{"compound": "Si5CGe4", "space_group": "R3m", "system": "+2% uniaxial strain along [0001], other dimensions held", "method": "DFT-r2SCAN", "mean nearest-neighbour (NN) spacing [Å]": 2.257, "distance from carbon to the closest atom in its first coordination shell [Å]": 1.917, "longest C bond length in the first coordination shell [Å]": 1.917}